Computed values

Formula  Space group  Case  Theory  Near-Fermi-level density of states (DOS, window half-width ≈ 0.4 eV) [states/eV per atom]
Ti2NbPd9  P4/mmm, No. 123  neutral palladium vacancy (site 4 of 4), 48-atom simulation cell  r²SCAN  1.006
ordered InP0.875As0.125  Pmmm, No. 47  -  HLE17  0.460